crystal  symmetry  case  functional  energy relative to the Imma order [meV/atom]
MgSnO2  Imma  Imm2 order  PBE  -0.001